NiAl3 (Pnma), at 300 K
functional: r2SCAN
cubic forces at classical thermal displacements percent of harmonic: 17
four phonon percent of heat carrying phonons scattering: 5
tunnelling percent of conductivity: 6

Ca2Bi2O2S3 (C2/m)
functional: r2SCAN
isochoric specific heat at 298 K: 0.323 J/(g K)